According to r²SCAN+rVV10, CdAlAsSe (R3m) (600 K) has a 50% thermal conductivity accumulation frequency of 55 1/cm and a 90% thermal conductivity accumulation frequency of 118 1/cm.

According to r²SCAN+rVV10, AgIn₃Sb₂Te₂ (P-4m2) (300 K) has a 50% thermal conductivity accumulation frequency of 29 1/cm and a 90% thermal conductivity accumulation frequency of 68 1/cm.

At the r²SCAN+U level, triclinic NiV₂O₆ (300 K) shows a 50% thermal conductivity accumulation frequency of 73 1/cm and a 90% thermal conductivity accumulation frequency of 200 1/cm.

At the r2SCAN level, Ga4AsP3 (P-43m) (at 300 K) shows a 50% thermal conductivity accumulation frequency of 60 1/cm and a 90% thermal conductivity accumulation frequency of 114 1/cm.

According to r2SCAN, B2 VRu (Pm-3m) (at 300 K) has a 50% thermal conductivity accumulation frequency of 118 1/cm and a 90% thermal conductivity accumulation frequency of 217 1/cm.

At the r2SCAN level, Ca₃PbH₂ (Cmcm) (600 K) shows a 50% thermal conductivity accumulation frequency of 37 1/cm and a 90% thermal conductivity accumulation frequency of 207 1/cm.

According to r2SCAN, ScVCo₂Sb₂ (Pmn2₁) (300 K) has a 50% thermal conductivity accumulation frequency of 68 1/cm and a 90% thermal conductivity accumulation frequency of 141 1/cm.

At the r²SCAN+rVV10 level, TiGeTe₆ (C2/m) (300 K) shows a 50% thermal conductivity accumulation frequency of 34 1/cm and a 90% thermal conductivity accumulation frequency of 87 1/cm.

According to r2SCAN, RuSiP₃O₁₁ (R-3c) (300 K) has a 50% thermal conductivity accumulation frequency of 58 1/cm and a 90% thermal conductivity accumulation frequency of 160 1/cm.

At the r2SCAN level, Sr2Sb2O5 (Pnma) (at 300 K) shows a 50% thermal conductivity accumulation frequency of 40 1/cm and a 90% thermal conductivity accumulation frequency of 118 1/cm.

At the r2SCAN level, scheelite-type LuVO4 (I41/a) (at 300 K) shows a 50% thermal conductivity accumulation frequency of 63 1/cm and a 90% thermal conductivity accumulation frequency of 259 1/cm.

According to r2SCAN, K₂Cu₃US₅ (Cmcm) (300 K) has a 50% thermal conductivity accumulation frequency of 48 1/cm and a 90% thermal conductivity accumulation frequency of 78 1/cm.